DFT results

Formula	Space group	Method	Volume [Å³/atom]
Sc3Ni13B2	P6/mmm, no. 191	DFT (r2SCAN)	11.8
Ga5Sb3O12	Ia-3d	DFT (r2SCAN)	12.0